Computed values

| Formula | Case | Theory | Remark | ΔE<sub>FS</sub> of a substitutional solute, bulk NiSi<sub>2</sub> site to NiSi<sub>2</sub> fracture surface (negative if bound) [eV] |
|---|---|---|---|---|
| Cl on a Si site at the Si-terminated NiSi<sub>2</sub>(111)/N-terminated TiN(111) coincidence interface | one solute atom per 0.88 nm², matched at 7:12 surface cells, rotated by 10.9°, TiN strained by -2.8% and -2.8% | r²SCAN | not checked against measurements; an idealized interface, with no sites tried inside the TiN; the fracture surfaces are metastable; a lower, rearranged form isn't counted; the conductor would break within itself first | -5.07 |